* gas-phase electron-impact dissociative ionization Sc(SH)$_{2}$ + e⁻ → SH⁺ + Sc(SH) + 2e⁻: PBE0-D3(BJ)//ωB97X-D3(BJ) (remark: not checked against measurements; a ground state's spin is unsure) thermochemical threshold energy at 0 K 14.19 eV
* gas-phase dissociative electron attachment e⁻ + SiPhF2 → SiPhF + F⁻: ωB97M-V//ωB97X-D3(BJ) (remark: not checked against measurements) thermochemical threshold energy at 0 K 1.54 eV
* dissociative (e,2e) reaction of gas-phase Ga(O)H leading to neutral GaO and the H⁺ ion: r²SCAN-D4//ωB97X-D3(BJ) (remark: not checked against measurements) thermochemical threshold energy at 0 K 16.54 eV
* dissociative (e,2e) reaction of gas-phase SiCl$_{2}$(NCO) leading to neutral SiCl(NCO) and the Cl⁺ ion: PBE0-D3(BJ)//ωB97X-D3(BJ) (remark: not checked against measurements) thermochemical threshold energy at 0 K 16.01 eV
* gas-phase ion-pair formation e⁻ + ReO3(OMe) → ReO3⁻ + OCH3⁺ (rearranged) + e⁻: PBE0-D3(BJ)//ωB97X-D3(BJ) (remark: not checked against measurements) thermochemical threshold energy at 0 K 8.09 eV
* gas-phase dissociative electron attachment e⁻ + SiH3Et → SiH2Et + H⁻: CCSD(T)//ωB97X-D3(BJ) (remark: not checked against measurements) thermochemical threshold energy at 0 K 3.21 eV
* the gas-phase ion-pair formation e⁻ + TeO(OH)2 → TeO(OH)⁺ + OH⁻ + e⁻: r²SCAN-D4//ωB97X-D3(BJ) (remark: not checked against measurements) thermochemical threshold energy at 0 K 10.21 eV
* the gas-phase ion-pair formation e⁻ + ZrCl2(NEtMe) → ZrCl2⁻ + NEtMe⁺ (rearranged) + e⁻: PBE0-D3(BJ)//ωB97X-D3(BJ) (remark: not checked against measurements) thermochemical threshold energy at 0 K 8.01 eV